One impact of a neutral 5 eV H atom on amorphous Al2O3 bearing F, in a rearranged configuration (θi = 0°, b = 1.32 Å from F at +0.7 Å and 1.45 Å from Al at −0.5 Å relative to the top, T_slab = 0 K) was studied in r2SCAN molecular dynamics (remark: one trajectory, not a mean; a learned potential made the glass), where its maximum depth d_max of H below the topmost host atom (negative above it) equals 0.76 Å, its minimum projectile–Al distance along the trajectory equals 1.59 Å, its minimum projectile–F distance along the trajectory equals 1.42 Å, its minimum projectile–O distance along the trajectory equals 0.90 Å, its maximum E_recoil over all Al atoms of the slab equals 0.07 eV and its maximum E_recoil over all O atoms of the slab equals 0.16 eV.
Within rev-vdW-DF2, AlCpI2 adsorbed on Al-terminated D023-ZrAl3(110) (remark: some starts fell apart, so it may be short-lived) is found to have a zero-point energy change on adsorption (ΔZPE) of -0.03 eV, a Bader charge on the adsorbate (net) of -1.17 e, a work function change upon adsorption at one adsorbate per 1.47 nm² of -0.05 eV and a highest harmonic vibrational frequency of the adsorbate of 3133 cm^-1.
the oxidative addition IrCl3(g) + CH4(g) → IrH(CH3)Cl3(g) was studied in ωB97X-D3(BJ), where its Hirshfeld atomic charge on iridium in reactant 1 equals 0.28 e, its length of the reacting C–H bond in the second reactant equals 1.10 Å, its Mayer bond order in reactant 2 of the C–H bond involved in the reaction equals 1.00 and its Hirshfeld charge on C in the second reactant equals -0.17 e.
Within DD-PBE0 on r2SCAN geometries, an extra Rh atom in silicon-rich hydrogenated amorphous silicon nitride (SiN:H) with 13% H (charge +1, mean over cells) (remark: not checked against measurements; the glass is a bond-switching model; an electronic state is unsure; a lower path may be missing; the glass settles at the lowest site, which raises the barrier) is found to have a barrier to diffuse 10 Å from its lowest-energy site of 3.13 eV.
Within RPBE on rescaled r2SCAN geometries, an added carbon atom in amorphous Al60Ti40 (in one cell, at the most stable site, with nearby atoms Al 2.04, Ti 2.06, Ti 2.06, Al 2.08, Ti 2.19, Ti 2.23 Å away, without zero-point energy) (remark: not checked against measurements; a learned potential made the glass) is found to have a dissolution energy at the most stable site, per atom, with diamond as reference of -1.13 eV.
Within HSE06-D3(BJ)//r2SCAN+rVV10, the etch step (*Si)Si(OH)3 + H2O(g) + NH3(g) → *SiH + NH3(g) + Si(OH)4(g) (H2O breaking the last Si-Si back bond, with NH3 as the proton's relay; once the site has reacted with 2 H2O) on H-terminated Si(110) (one H per surface Si atom) (A_cell = 1.25 nm²) (remark: not checked against measurements) is found to have a ΔE_ads of the co-adsorbed reactant pair (negative if favorable) of -1.04 eV.
An O atom (bonded to 2 Ga and 1 Zn; 3.49 Å from the defect) at interstitial H (charge -1; as a hydroxyl; nearest metals Zn at 2.2 Å, Zn at 2.3 Å, Ga at 2.4 Å, Ga at 2.5 Å and Zn at 2.6 Å) in amorphous gallium zinc oxide with an atomic Ga:Zn ratio of 1:1 was studied in DFT (r2SCAN) (remark: not checked against measurements; a learned potential made the glass; metals trap two of the electrons; includes a lasting rearrangement of the glass; without the cell's charged background, about 0.2 eV higher per unit of positive charge; with the core hole its sign may differ), where its initial-state O 1s core-level binding energy shift relative to the O average in the defect-free film equals -0.29 eV and its change in the atom's initial-state O 1s binding energy on introducing the defect equals 0.00 eV.
Within r2SCAN+rVV10, zinc blende Al0.75Sc0.25N with Ca on 4.17% of the cation sites and Si on 4.17% of the cation sites (stress-free, one quasi-random Al32Sc12Si2Ca2N48 cell) (remark: not checked against measurements) is found to have an energy relative to the wurtzite phase of 125.1 meV per formula unit.
An O atom (bonded to 4 In; 2.66 Å from the defect) at an O vacancy (charge 0; the missing O was bonded to 4 In; nearest metals In at 1.8 Å, In at 1.9 Å, In at 2.2 Å, In at 2.9 Å and In at 3.5 Å) in amorphous In2O3 was studied in LAK on r2SCAN geometries (remark: such values missed their lab check; a learned potential made the glass; it may ionize in a larger cell; the sign means little, as η is near 1), where its ¹⁷O quadrupolar coupling constant C_Q equals 2.19 MHz.
Within DFT (r2SCAN), a Hf atom (bonded to 6 O at 2.05 to 2.25 Å; 2.2 Å from the defect's centre; 5.1 Å into the monoclinic HfO2(010) from the electrode's outer plane) at an O vacancy (4.0 Å into the monoclinic HfO2(010) from the electrode's outer plane) in a stack of m-HfO2(010) between Mo(110) electrodes (remark: one small model of the interface) is found to have a ground-state atoms-in-molecules (AIM) charge on Hf of 2.44 e.
individual Re atom on a free-standing 1H-MoSe2 monolayer in which O occupies one Se site of the upper Se plane was studied in r2SCAN+rVV10 (remark: this method missed its lab check), where its −ΔE_ads at the most stable site, relative to the free atom equals 3.44 eV, its penetration transition-state energy vs. free atom equals -1.67 eV, its energy relative to bulk Re at its deepest site equals 4.51 eV, its transition-state energy for passing through the sheet, relative to bulk Re equals 6.29 eV, its energy of the lowest-energy site referenced to the adatom on the pristine sheet equals -2.13 eV and its transition-state energy of through-layer migration, adatom on the pristine layer as reference equals -0.35 eV.
Within r2SCAN with HSE06 band edges, a W interstitial in cubic ordered In0.25Al0.75As (P-43m, cubic) (alloy with ordered site occupancies, growth conditions best suited to forming the defect, μ_W − μ_W(elemental) = 0 eV) (remark: a lower state may be missing; the defect may not keep this charge in a larger cell; an unsure finite-size correction; not checked against measurements) is found to have a formation energy (charge +4, Fermi level at VBM) of 3.66 eV.
A free-standing 0.63 nm diameter [0001] nanowire of Al3Ir (P63/mmc) (16 atoms per repeat, as Al12Ir4, 300 K, current along the wire) was studied in RPBE on rescaled r2SCAN geometries (remark: not checked against measurements; partly reconstructed from the ideal cut; gapped, so only thermal carriers conduct and the value is very unsure), where its ballistic conductance Gb equals 1.04 G₀, its G_ballistic/A equals 0.249 ×10¹⁵ S/m², its per-area ballistic conductance ratio (G/A)/(G/A)_bulk equals 0.661 and its conductivity relative to bulk at the same constant relaxation time equals 0.418.
A Ga atom (bonded to 5 O; to 4 O without the defect; 3.97 Å from the defect) at interstitial H (charge -1; as a hydroxyl; nearest metals Ga at 2.2 Å, In at 2.6 Å, Ga at 2.8 Å, Ga at 2.8 Å and Ga at 3.1 Å) in amorphous In-Ga oxide (In:Ga = 1:5) was studied in HSE06 on r2SCAN geometries (remark: such values missed their lab check; a learned potential made the glass; metals trap two of the electrons, and in HSE06 such forms are almost never as stable as charge +1; includes a lasting rearrangement of the glass), where its quadrupole interaction constant C_Q of the ⁷¹Ga nucleus equals 10.3 MHz.
Within PBEsol ΔSCF on r2SCAN+rVV10 geometries, an F atom (in C5HF6O2; bonded to C; F-C 1.35 Å; one of 3 alike) of reacted hexafluoroacetylacetone (enol) (split into C5HF6O2 (on Hf and O) and H (on O)) on bare m-HfO2(001) surface (surface concentration Γ = 0.95 nm⁻²) (remark: its lab check passed, but had no case like this; the surface is metastable, as it has a lower form; other products may be lower) is found to have a binding energy Eb of the fluorine 1s level with respect to the vacuum level of the surface without adsorbates (calibrated to one measured line) of 692.68 eV.
the H-decorated V_O near the interface between the (100) face of orthorhombic Hf0.5Zr0.5O2 and amorphous SiO2 (offset 1.8 Å from interface no. 1 toward the interior of the orthorhombic Hf0.5Zr0.5O2) was studied in hybrid DFT (HSE06) (remark: one site in one model; the passivant doesn't stay bonded at the defect; its depth differs with its charge), where its total spin magnetisation in charge state +3 equals 0.00 Bohr magnetons, its nearest-neighbor distance of the H atom, to O, charge state +3 equals 0.971 Å and its intrinsic atomic orbital (IAO) partial charge of H in charge state +3 equals 0.41 e.
dissociation of adsorbed SiH2Br into SiHBr* and H* on Si-terminated Mo5Si3(110) was studied in rev-vdW-DF2, where its silicon-hydrogen distance in the activated complex (bond being broken) equals 2.77 Å, its magnitude of the imaginary frequency at the transition state in the rigid-slab approximation equals 627 cm^-1, its Q_ads^TS (Bader, net) equals -0.75 e and its zero-point energy correction to the forward activation energy equals -0.07 eV.
Within LAK on r2SCAN geometries, an In atom (bonded to 6 O; 3.68 Å from the defect) at interstitial H (charge -1; as a hydroxyl; nearest metals Ga at 2.3 Å, Zn at 2.6 Å, In at 2.7 Å, Ga at 2.8 Å and In at 2.8 Å) in amorphous In-Ga-Zn-O (In:Ga:Zn = 3:1:2) (remark: such values missed their lab check, which had only other elements; a learned potential made the glass; it may ionize in a larger cell; metals trap two of the electrons, and in HSE06 such forms are almost never as stable as charge +1; the sign means little, as η is near 1) is found to have a ¹¹⁵In quadrupole coupling C_Q (eQV_zz/h) of 175 MHz.
B diffusion along the Σ5 (310)[001] symmetric tilt grain boundary in fcc Rh was studied in DFT (r2SCAN) (remark: this method missed its lab check), where its E(substitutional B) − E(most stable B state there) equals 1.37 eV and its interstitial boron energy relative to the most stable boron state there equals 0.00 eV.
Within DFT (r2SCAN), an O atom (bonded to 3 Ga; 2.92 Å from the defect) at an O vacancy with one H 2.1 Å away (charge -1; as H on metal; the missing O was bonded to 3 Ga; the metals nearest to the vacant site are Ga at 1.4 Å, Ga at 1.6 Å, Ga at 2.2 Å, Ga at 3.2 Å and Ga at 3.6 Å) in amorphous Ga2O3 (remark: such values missed their lab check; a learned potential made the glass; metals trap two of the electrons) is found to have a ¹⁷O quadrupolar coupling constant C_Q of 6.24 MHz and an electric field gradient asymmetry parameter of 0.65.
Within DD-r2SCAN, the complex formed by an As-on-Ga antisite defect and a Be atom occupying a Ga lattice site in cubic GaAs (most stable geometry for each charge state) is found to have a minimum principal component of the elastic dipole tensor for q = 0 (positive = expansive) of -2.9 eV, an intermediate eigenvalue of the elastic dipole tensor in charge state 0 (positive for lattice expansion) of -2.9 eV and a largest eigenvalue of the defect force-dipole tensor at charge 0 (positive when the defect expands the lattice) of -1.4 eV.
Within PBEsol ΔSCF on r2SCAN+rVV10 geometries, a surface O atom (bonded to Ta; accepting an H bond from N; 0.4 Å below the adsorbate-free surface's top heavy atom) beside reacted SiMe3(NMe2) (turned into C5H16NSi (with H from the slab, with no bond to the surface)) on a-Ta2O5 (4.7 OH/nm²) (surface concentration Γ = 0.79 nm⁻²) (remark: its lab check passed, but had no case like this; one small patch, and a learned potential made the glass; the surface is metastable, as it has a lower form; other products may be lower) is found to have a binding energy Eb of the oxygen 1s level with respect to the vacuum level of the surface without adsorbates (calibrated to one measured line) of 534.95 eV and an O 1s chemical shift referenced to the substrate's own O 1s line of -0.39 eV.
Within r2SCAN ΔSCF on r2SCAN+rVV10 geometries, an O atom (in O2; bonded to O) of reacted O3 (split into H2NO (with NH2 from the slab, with no bond to the surface) and O2 (on Ga)) on NH2/H-terminated GaN(10-10) (one NH2 on each top-layer Ga, one H on each top-layer N) (surface concentration Γ = 1.01 nm⁻²) (remark: its lab check passed, but had no case like this; other products may be lower; less sure, as electrons probably drifted into a level that the hole pulls down) is found to have a binding energy Eb of the oxygen 1s level with respect to the vacuum level of the surface without adsorbates (calibrated to one measured line) of 536.34 eV.
adsorbed CH3CH2OH on Ir(111) with preadsorbed PF3 at 2.9 per nm² (slab cell with a surface area of 1.03 nm²) was studied in rev-vdW-DF2 (remark: this method missed its lab check on clean surfaces), where its adsorption energy ΔE_ads (exothermic negative) equals -0.84 eV and its shift in adsorption energy vs. the clean surface (positive if weaker) equals -0.06 eV.